Simulation summary

r²SCAN+rVV10 run on Fr2KSbBr6 in Fm-3m finished: average volume per atom = 39.9 Å³/atom